Computed values

Crystal  Theory  Binding energy of H₂O [kJ/mol]  Mass per unit volume [g/cm^3]  Diameter of the largest free sphere (Df) [Å]
tin in silica of framework type OFF containing 4 germanium atoms  r2SCAN-D4  78.2  1.92  6.0